Computed values

A (11-20) film of KIrS2 (about 11 Å thick (on the ordered crystal's own axes), with Cs for the outermost K) was studied in sX-LDA, where its theoretical E_g equals 1.15 eV. Within DFT (r2SCAN), the (11-20) surface of HfNi2As2 (space group P-3m1) (3.9 Å film) is found to have a theoretical E_g of 0.00 eV. Rb2BaCd2Se3S (space group Cm) was studied in hybrid DFT (HSE06), where its theoretical E_g equals 2.30 eV. HfSn3Te4 (space group I4mm, #107) was studied in r2SCAN+rVV10, where its theoretical E_g equals 0.00 eV. Au2Cu2SnSb (space group I4mm) was studied in HISS, where its theoretical E_g equals 0.00 eV. The (110) face of Ga2GeTe (space group I-42d, #122) (4.2 Å thick) was studied in DFT (PBEsol), where its theoretical E_g equals 1.09 eV. Within DFT (PBEsol), the (10-11) face of CaMg2P2O8 (space group P-3, #147) (7.7 Å thick) is found to have a theoretical E_g of 4.43 eV. Within hybrid DFT (HSE06), the (010) face of Ni7Al3 (space group C2/m, #12) (5.4 Å thick) is found to have a theoretical E_g of 0.00 eV. Within DFT (r2SCAN), the (0001) face of Ca3Sn (space group P63/mmc, #194) (8.3 Å thick) is found to have a theoretical E_g of 0.00 eV. Sn2HfF8 (space group C2/m, #12) was studied in r2SCAN+rVV10, where its theoretical E_g equals 4.25 eV. The (110) face of WRuGe2 (space group Fm-3m, #225) (8.6 Å thick) was studied in hybrid DFT (HSE06), where its theoretical E_g equals 0.00 eV. Within HSEsol, the (001) surface of BaCuAs (space group P213) (13.2 Å film) is found to have a theoretical E_g of 1.30 eV.